DFT results

compound & system & theory & remark & ¹⁷O NMR quadrupolar coupling parameter C_Q [MHz] & quadrupolar asymmetry parameter η$_Q$ \\
\hline
a-InGaZnO$_4$ (cooling rate 270 K/ps) & O atom (bonded to 1 In, 1 Ga and 1 Zn; to 2 In, 1 Ga and 1 Zn without the defect; 1.55 Å from the defect) at interstitial H (charge -1; as a hydroxyl; nearest metals Zn at 2.6 Å, In at 2.7 Å, In at 2.7 Å, In at 2.7 Å and In at 2.9 Å) & DFT (r2SCAN) & such values missed their lab check; a learned potential made the glass; it may ionize in a larger cell; metals trap two of the electrons, and in HSE06 such forms are almost never as stable as charge +1 & 2.92 & 0.25 \\